Simulation summary

crystal	symmetry	case	functional	remark	result
LaCl3 in its bulk form	P63/m	etch reaction LaCl3(s) + 2 HNMe2(g) → LaCl(NMe2)2(g) + 2 HCl(g)	rev-vdW-DF2//r²SCAN+rVV10	only r2SCAN+rVV10 has a lab check's verdict	overall reaction energy per atom removed 5.74 eV
reaction TaH(NH3)Cp2* → Ta(NH3)Cp2* + H* on N-terminated ε-TaN(10-11)	-	-	harmonic transition-state theory on optB88-vdW//rev-vdW-DF2	the same calculation in rev-vdW-DF2 missed its lab check on barriers; the barrier may be far too high, as the path may not begin at the reactant's lowest pose	log₁₀(k_−1/s⁻¹), reverse step, per site with θ = 1 for each reacting adsorbate, T = 300 °C 0.2
NiCp(NO) adsorbed on Ni/Si-terminated NiSi(111) precovered with 2.6 N(CH3)2 per nm²	-	1.16 nm² of surface per periodic cell	rev-vdW-DF2	the layer rearranges into a higher form than its reference, and a lower one may exist; an adsorbed state may be short-lived	shortest Ni-Si distance (adsorbate Ni, surface Si) 2.28 angstrom; shortest N-Si distance (adsorbate N, surface Si) 1.78 angstrom; shortest N-Ni distance (adsorbate N, surface Ni) 2.16 angstrom; shortest O-Si distance (adsorbate O, surface Si) 1.71 angstrom; r_max(Ni–C), adsorbate-internal bonds 2.25 angstrom; r_max(C–C), adsorbate-internal bonds 1.44 angstrom
amorphous SiO2 with an amorphous Al2O3 overlayer	-	Si atom (bonded to 1 H at 1.46 Å and 3 O at 1.59 to 1.69 Å; bonded to the added H; 0.1 Å into the amorphous Al2O3 from the interface) at an O vacancy with added 2 H (charge +2; 0.4 Å into the amorphous Al2O3 from the interface) in a stack	HSE06	one small model of the interface; includes a wider rearrangement of the stack	IAO atomic charge of silicon in the electronic ground state 1.55 e
TS3 for H2O-mediated Si-Ge bond rupture in Si(GeH3)(OH)2-GeH3, a cluster representing SiGe, in aqueous solution	-	6 further explicit waters, in pure water, associative path; at this point: H transfer	ωB97M-V/SMD//B3LYP-D4	-	IAO-derived charge of the silicon center 1.56 e; q_IAO(leaving Ge) -0.19 e
amorphous indium gallium zinc oxide with an atomic ratio of In:Ga:Zn = 1:4:1	-	H atom (neighbours Ga at 1.57 Å (which has 3 O); nearest O at 2.39 and 2.70 Å) at an O vacancy holding one H (charge 0; as H on metal; the missing O was bonded to 3 Ga; nearest metals Ga at 1.8 Å, Ga at 2.1 Å, Ga at 2.3 Å, Zn at 2.8 Å and Ga at 3.1 Å)	HSE06 on r²SCAN geometries	not checked against measurements; a learned potential made the glass; this form is never the stable one in HSE06	¹H isotropic hyperfine parameter a 4.7 MHz; ¹H hyperfine coupling tensor principal component (smallest in magnitude) 3.2 MHz; principal value of A(¹H) with the second-largest magnitude 3.3 MHz; principal ¹H hyperfine coupling constant of greatest magnitude 7.6 MHz
a free-standing (011) film of 8 cation layers cut from monoclinic (P21/c) Hf0.5Zr0.5O2	-	Hf and Zr in alternate planes, with 3 × (O added as a peroxide) on each face per 38 Å² cell	r²SCAN+rVV10	not checked against measurements	mean bond distance from O to its 3 nearest-neighbor cations at the surface where the vacuum level is lower 2.13 angstrom; avg. O Bader charge (bound to 3 cations, lower-E_vac face) -1.30 e; mean bond length of peroxide O bound to 2 cations (at the face with the lower vacuum level) 2.18 Å; mean Bader charge of peroxide O bound to 2 cations (at the face with the lower vacuum level) -0.65 e; mean bond length of peroxide O bound to 3 cations (at the face with the lower vacuum level) 2.18 Å; mean Bader charge of peroxide O bound to 3 cations (at the face with the lower vacuum level) -0.73 e
amorphous gallium-zinc oxide (1:2 Ga:Zn)	-	O atom (bonded to 2 Ga and 2 Zn; 2.47 Å from the defect) at an O vacancy holding one H (charge +1; as H on metal; the missing O was bonded to 1 Ga and 3 Zn; nearest metals Ga at 1.8 Å, Zn at 2.3 Å, Zn at 2.4 Å, Zn at 2.5 Å and Zn at 3.6 Å)	r2SCAN	such values missed their lab check; a learned potential made the glass	oxygen-17 quadrupolar coupling C_Q -2.20 MHz; quadrupole asymmetry parameter η 0.59